Computed values

2H β-GaSe, at 1 GPa by PBE+D3(BJ) => lowest ω_opt(Γ) (< 0 if imaginary) 25.34 cm-1
ordered In0.5Al0.5Sb [P-4m2], at 4 GPa by DFT-LDA => lowest ω_opt(Γ) (< 0 if imaginary) 35.93 cm-1
YScGaN3 [P3m1] by SevenNet-l3i5 (machine-learned potential) => lowest ω_opt(Γ) (< 0 if imaginary) 92.27 cm-1
CaZrCo10 [P6/mmm] by PET-OMat-S (machine-learned potential) => lowest ω_opt(Γ) (< 0 if imaginary) 21.13 cm-1
Ta7NbC8 [C2/m] by DFT (PBE) => lowest ω_opt(Γ) (< 0 if imaginary) 83.55 cm-1
SnSi3CGe3 [Pmm2] by GFN1-xTB (tight binding) => lowest ω_opt(Γ) (< 0 if imaginary) 47.45 cm-1
Sc2InN3 [P4/mmm], +1.5% [001] uniaxial strain by r2SCAN meta-GGA => lowest ω_opt(Γ) (< 0 if imaginary) 93.89 cm-1
HfTi3Nb2N6 [P4/mmm] by PET-OMat-S (machine-learned potential) => lowest ω_opt(Γ) (< 0 if imaginary) 62.32 cm-1